Simulation summary

r²SCAN predicts that the Σ73 (830)[001] symmetric tilt grain boundary in fcc Cu (remark: this method missed its lab check) has an E_GB of 1.052 J m⁻² and an area-normalized excess volume of 0.32 angstrom.

r²SCAN gives the Σ13 (320)[001] symmetric tilt grain boundary in bcc Ta (remark: this method missed its lab check) an E_GB of 1.253 J m⁻² and an area-normalized excess volume of 0.18 angstrom.

GGA-PBEsol predicts that the (21-34) twin boundary of hexagonal close-packed Zr (remark: the same calculation in r2SCAN missed its lab check; may depend on the cell's size; the boundary is a wide layer) has an E_GB of 0.594 J m⁻².

r²SCAN predicts that the [1-10]-tilt symmetric (113) grain boundary in MoSi2 (C11b structure) (remark: not checked against measurements) has an E_GB of 2.186 J m⁻² and an area-normalized excess volume of 0.45 angstrom.

RPBE gives the Σ49 (9-14)[11-2] symmetric tilt grain boundary in bcc W (remark: the same calculation in r2SCAN missed its lab check) an E_GB of 2.668 J m⁻².

HSE gives the Σ29 (520)[001] symmetric tilt grain boundary in diamond-cubic Ge (remark: not checked against measurements; may depend on the cell's size) an E_GB of 0.431 J m⁻².

r²SCAN predicts that an hcp Os bicrystal boundary of symmetric tilt type, GB plane (20-23), tilt axis [1-210] (remark: this method missed its lab check) has an E_GB of 2.248 J m⁻² and an area-normalized excess volume of 0.31 angstrom.

RPBE gives the Σ99 (771)[1-10] symmetric tilt grain boundary in fcc Au (remark: the same calculation in r2SCAN missed its lab check; a lower structure may exist; may depend on the cell's size) an E_GB of 0.224 J m⁻².

GGA-PBEsol predicts that the (10-11) twin boundary in corundum Al2O3 (remark: not checked against measurements; a lower structure may exist) has an E_GB of 1.186 J m⁻².

r²SCAN predicts that the Σ43 (335)[1-10] symmetric tilt grain boundary in rock-salt MgO (remark: not checked against measurements) has an E_GB of 2.504 J m⁻² and a BFV (boundary free volume per unit area) of 0.58 angstrom.

GGA-PBEsol gives the Σ9 (111)/(-1-15)[1-10] asymmetric tilt grain boundary in bcc Mo (remark: the same calculation in r2SCAN missed its lab check) an E_GB of 2.226 J m⁻².

RPBE predicts that the asymmetric 93° grain boundary (-1 -1 0)/(4 0 1) in C49 ZrSi2 (remark: not checked against measurements) has an E_GB of 1.17 J m⁻².

r²SCAN gives the Σ7 (321)[-111] symmetric tilt grain boundary in fcc Ag (remark: this method missed its lab check) an E_GB of 0.533 J m⁻² and an area-normalized excess volume of 0.30 angstrom.

RPBE predicts that the Σ9 [1-10] ATGB with (552) and (-1-12) boundary planes in Al (fcc) (remark: the same calculation in r2SCAN missed its lab check) has an E_GB of 0.454 J m⁻².

RPBE predicts that the β-Sn STGB with boundary plane (114) and tilt axis [1-10] (remark: the same calculation in r2SCAN missed its lab check; a lower structure may exist; may depend on the cell's size; sensitive to the k-points) has an E_GB of 0.162 J m⁻².

r²SCAN predicts that the (431) twin boundary in θ-CuAl2 (remark: not checked against measurements) has an E_GB of 0.468 J m⁻² and a BFV (boundary free volume per unit area) of -0.03 angstrom.